Computed values

At the PBE0-D3(BJ)/SMD//B3LYP-D4 with no outer waters level, the aqueous conversion of [Te(C2HO4)(OH)3] (seesaw, singlet, ligand bound by 1 carboxyl O, protonated at carboxyl O) to [Te(C2O4)(OH)2(H2O)] (square pyramidal, singlet, ligand bound by 2 carboxyl O) (balanced by liquid water; ligand, in any protonation state: oxalate) (remark: not checked against measurements) shows a standard Gibbs free energy change at 25 °C of 8.2 kJ mol⁻¹. At the r2SCAN+rVV10 level, the etch step (*Ge)3Ge(OH) + H2O(g) + H2O(g) → (*Ge)2Ge(OH)2 + *GeH + H2O(g) (H2O breaking the Ge-Ge back bond, with a second H2O as the proton's relay) on Ge(111) with a monolayer of H (one on each outermost Ge atom) (1.25 nm² cell) shows a change in the slab's outward dipole per simulation cell on going from the unreacted surface to the saddle point of 0.18 e Å and a change in supercell dipole along the outward surface normal, from the pre-reaction surface to the post-reaction surface free of gaseous products of -0.05 e Å. At the HSE level, fluorine occupying one selenium site in a single layer of 2H-WSe2 in vacuum with both in-plane lattice constants expanded by 4% (remark: not checked against measurements) shows an E^f[D^0] with F2 gas and solid Se as reservoirs of 0.01 eV. At the rev-vdW-DF2 level, the reaction 1/2 [CoCl2]2(g) + 22/3 SiH2Cl2(g) → CoSi2(s) + 2/3 SiCl4(g) + 14/3 SiHCl3(g) + 5 H2(g) (remark: this method missed its lab check, putting depositions too far uphill) shows a reaction energy from total electronic energies of -4.24 eV, a ΔrG at 200 °C, pi = 1 bar for every gas of -5.03 eV, a ΔrG at 300 °C, pi = 1 bar for every gas of -5.16 eV and a ΔrG at 400 °C, pi = 1 bar for every gas of -5.30 eV.